Experimentally, AlCu (η2, C2/m) has a formation enthalpy of -39.9 kJ/mol, or -0.207 eV/atom. At the SG4 level, AlCu (space group I41/amd) shows a formation energy of -0.13 eV/atom.
At the SG4 level, ZrV₂Ga₄ (space group #139) shows a formation energy of -0.49 eV/atom.
At the GGA-PBEsol level, TaW₂CN₂ (space group #8) shows a formation energy of -0.66 eV/atom.
At the HSE06 hybrid DFT level, Y₄O (space group #221) (remark: doubtful: it includes the strain energy of another functional's geometry) shows a formation energy of -1.08 eV/atom.
At the r2SCAN+SOC level, Pt₃Zn₅ (space group #65) shows a formation energy of -0.48 eV/atom.
According to DFT-LDA, IrCu3 (space group Pm-3m) has a formation energy of 0.12 eV/atom.
At the r2SCAN meta-GGA level, Cs2MgCdBr6 (space group Fm-3m) shows a formation energy of -1.78 eV/atom.
At the vdW-DF3-opt1 level, SnTi₂Te₆ (space group #162) shows a formation energy of -0.48 eV/atom.
According to LAK, Hf₃GeSn₂ (space group #156) (remark: doubtful: it includes the strain energy of another functional's geometry) has a formation energy of 0.20 eV/atom.
At the r2SCAN meta-GGA level, AsCl₂Br (space group #1) (remark: doubtful: it includes the strain energy of another functional's geometry) shows a formation energy of -0.75 eV/atom.
According to GGA-PBEsol, CaAg₃Ge (space group #99) has a formation energy of -0.21 eV/atom.
According to r2SCAN meta-GGA, Li₂AuCl (space group #225) has a formation energy of -0.88 eV/atom.
When CaTiSiO5 (sphene) is measured, the formation enthalpy is -2603 kJ/mol (298.15 K). According to r2SCAN meta-GGA, titanite (calcium titanium silicate) (space group #15) has a formation energy of -3.33 eV/atom.
At the GGA-PBEsol level, Rb₂TaSI₅ (space group #107) shows a formation energy of -1.14 eV/atom.
At the r2SCAN+D3(BJ) level, VInO₂ (space group #166) (remark: doubtful: the cells may be in different spin or electronic states, so their differences needn't come from the stated change) shows a formation energy of -2.00 eV/atom.
According to BLYP, Zr₃Cd₃Cu₂ (space group #189) (remark: doubtful: it includes the strain energy of another functional's geometry) has a formation energy of -0.03 eV/atom.
At the PET-OMAD-S+D3(BJ) (machine-learned potential) level, ScBiAs₂Se₄Te₂ (space group #8) shows a formation energy of -0.48 eV/atom.
According to rVV10, Ag₂HfBr₂Cl₄ (space group #12) has a formation energy of -1.31 eV/atom.
According to SevenNet-l3i5+D3(BJ) (machine-learned potential), HfZr₄S₃Se₇ (space group #156) has a formation energy of -1.42 eV/atom.
At the PET-OMat-S (machine-learned potential) level, HfTiCu (space group #107) shows a formation energy of -0.13 eV/atom.
According to rSCAN, SrNiBr₆ (space group #166) (remark: doubtful: it includes the strain energy of another functional's geometry) has a formation energy of -1.14 eV/atom.
At the r2SCAN meta-GGA level, La₄NiPt₃Si₄ (space group #5) shows a formation energy of -1.12 eV/atom.
According to rev-vdW-DF2, InBr₂I (space group #12) has a formation energy of -0.64 eV/atom.
At the r2SCAN meta-GGA level, Pt₅ZnSe (space group #123) shows a formation energy of -0.20 eV/atom.